With HSE06+D3(BJ), we obtain for trigonal TiPtSTe$_3$ [P3m1] an electronic density of states near the Fermi level (within about 0.4 eV) of 0.379 states/eV per atom, a spin polarization P close to the Fermi level of 29.88 % and a max. atomic spin moment m$_s$ of 0.143 μB.
With PBEsol, we obtain for Al substituting for C (next to 2 Ge and 2 Sn) in SnGe5C2 [Cm] (1 in 8) (remark: doubtful: it relaxed to a cell whose proportions differ from the given one's by over 8%) an electronic density of states near the Fermi level (within about 0.4 eV) of 0.147 states/eV per atom.